NbMo2ReS8 (Pmm2), arsenic dopant on a sulfur site (As_{S}) (next to 1 Mo and 2 Re), 1 in 16 by r²SCAN (remark: doubtful: it includes the strain energy of another functional's geometry) => substitution energy 0.3 eV
Sc3C2 (R-3c), hafnium dopant on a scandium site (Hf_{Sc}), 1 in 18 by r²SCAN => substitution energy -0.2 eV
CaBi2RuO6 (R3), Pb substituting for Bi (site 1 of 2), 1 in 6 by r2SCAN+rVV10 (remark: doubtful: it includes the strain energy of another functional's geometry) => substitution energy -0.5 eV
IrSn2 (Fm-3m), Zn substituting for Sn, 1 in 16 by r²SCAN (remark: doubtful) => substitution energy 0.4 eV
cadmium germanium phosphide chalcopyrite, tin dopant on a phosphorus site (Sn_{P}), 1 in 16 by PBEsol+D3 (remark: doubtful: it includes the strain energy of another functional's geometry) => substitution energy 1.3 eV
In7P5As2 (I-4m2), Ge substituting for In (site 2 of 4), 1 in 14 by r2SCAN+SOC (remark: doubtful: it includes the strain energy of another functional's geometry) => substitution energy 1.4 eV
Hf4RhAu (P4/mmm), titanium dopant on a hafnium site (Ti_{Hf}) (13-fold site), 1 in 16 by r2SCAN+SOC (remark: doubtful: it includes the strain energy of another functional's geometry) => substitution energy 0.2 eV
Ca3MoO6 (R-3), tantalum dopant on a molybdenum site (Ta_{Mo}) (site 2 of 2), 1 in 4 by HSE => substitution energy -1.1 eV
HfAuIn (Cmcm), copper dopant on a gold site (Cu_{Au}), 1 in 10 by r²SCAN => substitution energy 0.9 eV
SrHf3As4 (P63/mmc), titanium dopant on a hafnium site (Ti_{Hf}) (site 2 of 2), 1 in 18 by r²SCAN => substitution energy 0.5 eV
NaScAg2Cl6 (R3), Hg substituting for Ag (site 2 of 2), 1 in 8 by MS1 (remark: doubtful: it includes the strain energy of another functional's geometry) => substitution energy 0.8 eV
CoO2, Ni substituting for Co in a sheet, 1 in 12 by r²SCAN => substitution energy 0.4 eV
CrPd2Au (P4/mmm), molybdenum dopant on a chromium site (Mo_{Cr}), 1 in 8 by r2SCAN+rVV10 (remark: doubtful: it includes the strain energy of another functional's geometry) => substitution energy 0.6 eV
Ba2ZnAl2 (C2/m), gold dopant on a zinc site (Au_{Zn}), 1 in 7 by optB88-vdW (remark: doubtful: it includes the strain energy of another functional's geometry) => substitution energy -0.8 eV
famatinite (Cu3SbS4), phosphorus dopant on an antimony site (P_{Sb}), 1 in 4 by r²SCAN => substitution energy -0.2 eV
In2Ga3AlN6 (R3), carbon dopant on a nitrogen site (C_{N}) (site 4 of 4), 1 in 12 by GGA-PBEsol => substitution energy 3.6 eV
Sc6Ag5Bi (C2/m), Nb substituting for Sc (next to 6 Ag, 2 Bi and 6 Sc), 1 in 12 by HSE (remark: doubtful: it includes the strain energy of another functional's geometry) => substitution energy 1.8 eV
Ca2Al2Se5 (P-3m1), germanium dopant on an aluminum site (Ge_{Al}), 1 in 8 by PET-OMat-S+D3(BJ) (machine-learned potential) => substitution energy 1.7 eV
Cd6STe5 (C222), arsenic dopant on a tellurium site (As_{Te}) (site 1 of 3), 1 in 20 by HSE (remark: doubtful: it includes the strain energy of another functional's geometry) => substitution energy 2.0 eV
BaMgPdZn (R3m), cadmium dopant on a magnesium site (Cd_{Mg}), 1 in 8 by GGA-PBEsol => substitution energy 0.0 eV
Y4AsSe3 (Pm-3m), gadolinium dopant on an yttrium site (Gd_{Y}) (next to 2 As and 4 Se), 1 in 16 by HSE => substitution energy 0.1 eV
CaZrV2O8 (I-4m2), titanium dopant on a vanadium site (Ti_{V}) (site 1 of 2), 1 in 6 by r2SCAN+rVV10 (remark: doubtful: it includes the strain energy of another functional's geometry) => substitution energy 1.2 eV
Ga2SSe2 (Imm2), tellurium dopant on a selenium site (Te_{Se}), 1 in 18 by MACE-MPA-0 (machine-learned potential) => substitution energy 0.6 eV
RbCl (rubidium chloride) (R3m), sulfur dopant on a chlorine site (S_{Cl}) (site 2 of 2), 1 in 14 by GGA-PBEsol => substitution energy 3.5 eV